Simulation summary

Q: What does r2SCAN+rVV10//rev-vdW-DF2 give for cyclo[CH(SiH₂)CHCHCHCH]* → cyclo[CH(SiH)CHCHCHCH]* + H* on Co/Si-terminated CoSi(100) (remark: the same calculation in rev-vdW-DF2 missed its lab check; the slab's lower magnetic state isn't used; the top lies below the separated reactants or products)?
A: The intrinsic activation energy of the surface step, from the adsorbed reactant is 0.32 eV.

Q: What does r2SCAN+rVV10//rev-vdW-DF2 give for SiFN(CH₃)₂* → N(CH₃)₂* + SiF* on the Si-terminated C49-TiSi₂(021) surface (a < c < b) (remark: the same calculation in rev-vdW-DF2 missed its lab check)?
A: The intrinsic activation energy of the surface step, from the adsorbed reactant is 0.28 eV.

Task: estimate the optB88-vdW//rev-vdW-DF2 result for surface decomposition of CHOH* to HCO* + H* on the Si termination of tetragonal-phase MoSi₂(112) (remark: the same calculation in rev-vdW-DF2 missed its lab check; the surface itself rearranges).
Answer: intrinsic activation energy of the surface step, from the adsorbed reactant 0.86 eV

Q: What does rev-vdW-DF2 give for the reaction cyclo[C(C(CH3)2)CH(O)CHC(CH2)CHCH]* → cyclo[C(C(CH2)(CH3))CH(O)CHC(CH2)CHCH]* + H* on Ru(0001) (remark: this method missed its lab check; the top lies below the separated reactants or products)?
A: The intrinsic activation energy of the surface step, from the adsorbed reactant is -0.02 eV.

Task: estimate the r2SCAN+rVV10//rev-vdW-DF2 result for the reaction SiH3I* → SiH2I* + H* on Cu(111) (remark: the same calculation in rev-vdW-DF2 missed its lab check).
Answer: intrinsic activation energy of the surface step, from the adsorbed reactant 0.01 eV and saddle-point energy with respect to the gaseous reactant -1.10 eV

Task: estimate the optB88-vdW//rev-vdW-DF2 result for bond cleavage in CH₂C* yielding CHC* and H* on the Mo/N-terminated (001) facet of β-phase Mo₂N (remark: the same calculation in rev-vdW-DF2 missed its lab check; the program warned about an electronic state).
Answer: intrinsic activation energy of the surface step, from the adsorbed reactant 0.80 eV

Task: estimate the r2SCAN+rVV10//rev-vdW-DF2 result for cyclo[C(CHCH₂)CHCHCHCH]* → cyclo[C(CHCH)CHCHCHCH]* + H* on Ir(111) (remark: the same calculation in rev-vdW-DF2 missed its lab check).
Answer: intrinsic activation energy of the surface step, from the adsorbed reactant 0.63 eV

Q: What does rev-vdW-DF2 give for the reaction CH2C(O)CC(C)O* → CHC(O)CC(C)O* + H* on Mo(321) (remark: this method missed its lab check)?
A: The intrinsic activation energy of the surface step, from the adsorbed reactant is 0.39 eV.

Task: estimate the RPBE//rev-vdW-DF2 result for the reaction Al(CH3CH(CH2)CH3)2(Me-amd)* → Al(CH3CH(CH2)CH3)2* + Me-amd* on Al-terminated θ-CuAl2(001) (Me-amd: N,N'-dimethylacetamidinate) (remark: the path may rise further; only an estimate, as no saddle converged; the reactant is unbound in this method, so this means little).
Answer: intrinsic activation energy of the surface step, from the adsorbed reactant 1.05 eV

Task: estimate the RPBE//rev-vdW-DF2 result for Al(N(CH₃)₂)I(ad) dissociation to Al(N(CH₃)₂)(ad) + I(ad) over Al₃Sc(111) (Al/Sc termination).
Answer: intrinsic activation energy of the surface step, from the adsorbed reactant 0.14 eV

Q: What does optB88-vdW//rev-vdW-DF2 give for the decomposition of surface-bound N₂H₄ to surface-bound NH₂NH and hydrogen adatom on Rh(111) (remark: the same calculation in rev-vdW-DF2 missed its lab check)?
A: The intrinsic activation energy of the surface step, from the adsorbed reactant is 0.86 eV and the saddle-point energy with respect to the gaseous reactant is -0.66 eV.

Task: estimate the optB88-vdW//rev-vdW-DF2 result for the reaction AlH(acac)* → Al(acac)* + H* on Al-terminated RuAl(100) (acac: acetylacetonate) (remark: the same calculation in rev-vdW-DF2 missed its lab check).
Answer: intrinsic activation energy of the surface step, from the adsorbed reactant 1.18 eV

Task: estimate the optB88-vdW//rev-vdW-DF2 result for Al(CH₃)₃_ads → Al(CH₃)₂_ads + CH₃_ads on the Al/Ni-terminated (110) face of NiAl (areal density of preadsorbed Ni = 22.4 nm⁻²) (0.94 nm² surface supercell) (remark: the same calculation in rev-vdW-DF2 missed its lab check on clean surfaces' barriers; the surface itself rearranges; the program warned about an electronic state; the layer rearranges into a higher form than its reference, and a lower one may exist; an adsorbed state may be short-lived).
Answer: intrinsic activation energy of the surface step, from the adsorbed reactant 0.28 eV

Task: estimate the RPBE//rev-vdW-DF2 result for surface decomposition of SiBr₂Cl₂* to SiBr₂Cl* + Cl* on the Si termination of tetragonal-phase WSi₂(112) (remark: a lower path, on which other bonds change too, may exist; the reactant is unbound in this method, so this means little).
Answer: intrinsic activation energy of the surface step, from the adsorbed reactant 0.82 eV

Task: estimate the optB88-vdW//rev-vdW-DF2 result for the splitting of Al(CH₃)₂F* into Al(CH₃)F* and CH₃* on the Al₃Ti(110) surface with aluminum as the outermost layer (remark: the same calculation in rev-vdW-DF2 missed its lab check).
Answer: intrinsic activation energy of the surface step, from the adsorbed reactant 0.03 eV and saddle-point energy with respect to the gaseous reactant -1.29 eV

Q: What does rev-vdW-DF2 give for the reaction EtCpH* → (EtCp)* + H* on Ni/Si-terminated NiSi(111) (EtCpH: 1-ethylcyclopentadiene) (remark: this method missed its lab check)?
A: The intrinsic activation energy of the surface step, from the adsorbed reactant is 0.67 eV and the saddle-point energy with respect to the gaseous reactant is -1.39 eV.